Formula	Space group	System	Functional	Remark	Formation energy relative to that of Mo's most stable site (extreme Al-rich limit, where a native defect costs no energy) [eV]	Formation energy relative to that of Mo's most stable site (extreme Sc-rich limit, where a native defect costs no energy) [eV]	Formation energy relative to that of Mo's most stable site (chemical potentials midway between their two extremes) [eV]
scandium trialuminide (Al₃Sc)	Pm3̄m	Mo on the Sc site	RPBE	not checked against measurements	0.00	1.57	0.09